- CoKBr2F [P2_1/m]: r2SCAN+U+rVV10 spacing between the uppermost valence band and the next one of like spin 0.01 eV
- Sc2CrSbO8 [Cmmm]: r2SCAN+U energy above the convex hull 99 meV/atom, mass per unit volume 4.82 g/cm^3, formation energy per atom including spin-orbit coupling -2.580 eV per atom